DFT results

| formula | space group | case | theory | remark | N(E) within ~0.2 eV of EF [states/eV per atom] |
|---|---|---|---|---|---|
| Ru2SiW | - | (110) surface slab, ≈8-Å-thick layer with the outermost Ru substituted by Co, indices in the ordered crystal's lattice basis | optPBE-vdW | - | 0.736 |
| Ga2Rh3V | P4/mmm, tetragonal | (110) slab, 6.0-Å-thick slab | HSE | - | 0.458 |
| Nb2Se | - | (100) surface slab, thickness ≈ 14 Å, Sb substituted for the outermost Nb | r²SCAN | - | 0.402 |
| W2MoGe2Si4 | I4mm | (110) surface, 9.1 Å film | r²SCAN | - | 0.496 |
| CuNiZr4 | I422, tetragonal | (100) slab, 13.1-Å-thick slab | r²SCAN | doubtful: the average over energy may be far from the value at the Fermi level itself, and can even change the other way | 1.055 |
| W2PtPd3 | - | (110) film, about 9 Å thick (on the ordered crystal's own axes), with Ag for the outermost Pd | r²SCAN | - | 0.549 |
| Ta2TiSiC4 | P3m1 | (11-20) surface, 6.5 Å film | r²SCAN+SOC | - | 0.338 |
| InZnZr4 | C2/m, monoclinic | (100) slab, 14.6-Å-thick slab | r²SCAN | - | 1.024 |